Calculated properties

Na2Zn3PdCl12 [P-31m, no. 162] | HSE06 hybrid DFT | calculated band gap 2.94 eV
GaAs grown in a hydrogen ambient (10^−1 bar, 650 °C, anion share 0.57) with Be at a doping level of 10^17.23 cm⁻³ and given a post-growth anneal at 550 °C | VASP (PBEsol) | log10 of the holes per cm³ 17.21 | log10 of the solubility per cm³ 20.61 | supersaturation -1.11 eV